[AM05] KCaZrBiO₆ (space group F4̄3m): formation energy per atom = -2.20 eV/atom